| crystal | symmetry | system | method | intragranular κ_lat along the a axis (grain size 100 nm) [W/(m·K)] | grain-interior phonon thermal conductivity parallel to b at 100 nm grain size [W/(m·K)] | κ_L along c in a single 100 nm grain [W/(m·K)] |
|---|---|---|---|---|---|---|
| cesium lutetium chloride Cs3Lu2Cl9 | R-3c | evaluated at temperature T = 300 K | r2SCAN+rVV10 | 0.39 | 0.39 | 0.41 |
| magnesium zinc oxide Mg5ZnO6 | C2/m | evaluated at temperature T = 300 K | r²SCAN | 11 | 9.3 | 10 |